DFT results

clean GaAs(001)-β2(2×4), neutral P atom on As's site, 2.55 nm² cell by rev-vdW-DF2//r2SCAN+rVV10 (remark: r2SCAN+rVV10 missed its lab check) -> segregation energy from the seventh atomic layer to the top atomic layer (negative if favourable) 0.32 eV, segregation energy from the seventh atomic layer to the third atomic layer (a fourfold site) (negative if favourable) -0.06 eV, segregation energy from the seventh atomic layer to the third atomic layer (a threefold site next to one anion) (negative if favourable) 0.32 eV, segregation energy from the seventh atomic layer to the fifth atomic layer (negative if favourable) -0.02 eV